[rev-vdW-DF2] FeS in #129, nanosheet, N = 3 layers (remark: doubtful): average nearest-neighbor distance = 2.165 Å, out-of-plane distance between the outermost atoms = 12.49 Å, average interlayer spacing = 5.013 Å
[PW91] MoSe2, Fe-for-Mo substitution in a sheet, 25% Fe doping: IP = 4.8 eV
[LAK] HfSnO4 in #65, (100) face, 13.5 Å thick: IP = 7.8 eV
[DFT (PBEsol)] SiGe3O8 in C2, Cl substituting for O (site 2 of 4), 12.5% Cl: length of lattice vector a = 7.306 Å, b = 7.391 Å, lattice parameter c = 8.005 Å, average nearest-neighbor distance at the 2-coordinate dopant site = 2.527 Å, volumetric strain based on volume per atom = 20.88 %
[PET-OMat-S (machine-learned potential)] Zr4AsP7 in #6: V/N = 17 Å3/atom
[HSE06@PBE] CaF2 in Pnma, (010) surface, 8.9 Å film: conduction band minimum below the vacuum level = 0.9 eV
[HSE06 hybrid DFT] TiCs2PCl in #187, (11-20) face, 4.3 Å thick: maximum local spin moment = 1.383 μB
[MACE-MPA-0 (machine-learned potential)] ScInN2 in P-6m2, neutral N interstitial, 32-atom cell, from the pure elements: defect formation enthalpy ΔH_f = 2.2 eV